the reaction AlH3(N(CH3)3)* → AlH2(N(CH3)3)* + H* on Ru(0001) precovered with 1.3 hfac per nm² (1.59 nm² cell, hfac: hexafluoroacetylacetonate) was studied in optB88-vdW//rev-vdW-DF2 (remark: the same calculation in rev-vdW-DF2 missed its lab check on clean surfaces' barriers; the clean surface's value is doubtful; the clean surface's cell may differ in width), where its energy of the transition state less that on the clean surface, both relative to the gas equals -0.59 eV.
the reaction CH3OH* → CH3O* + H* on Ir(111) precovered with 1.9 hfac per nm² (1.61 nm² cell, hfac: hexafluoroacetylacetonate) was studied in RPBE//rev-vdW-DF2 (remark: the barrier may be too high, as the path starts above the reactants' lowest state; the clean surface's cell may differ in width), where its energy of the transition state less that on the clean surface, both relative to the gas equals 0.71 eV.
Within r2SCAN+rVV10//rev-vdW-DF2, the dissociation of adsorbed HCHO into adsorbed HCO and H on Mo(110) at an EtCp precoverage of 2.3 nm⁻² (1.75 nm² surface supercell) (remark: the same calculation in rev-vdW-DF2 missed its lab check on clean surfaces' barriers; the clean surface's cell may differ in width) is found to have an energy of the transition state less that on the clean surface, both relative to the gas of 0.30 eV.